Calculated properties

Zr3NbC4 (zirconium niobium carbide) [Pm-3m, no. 221] / DFT (PBE) / V/N 12.5 Å3/atom